DFT results

Crystal; System; Method; Remark; Average interatomic distance in the bonds that stretch [Å]; Bond-parallel Cartesian force constant k∥ between the two bonded atoms [eV/Å²]; Contribution of the assigned motion to the band [%]
SiO2 (amorphous, surface OH: 4.1 nm⁻²); "band of the C-C stretch of CH3 bonded to C (mixed with the C-C stretch of CH2 bonded to C and Si; one mode per cell) at the reacting site before the step O-H* + O-Si(nPr)Cl2* → (O)2Si(nPr)Cl* + HCl (earlier: Si(nPr)Cl3 binds at O-H and loses Cl as HCl), 1.5 nm² per periodic cell"; r2SCAN+rVV10; one small patch, and a learned potential made the glass; 1.523; 18.3; 67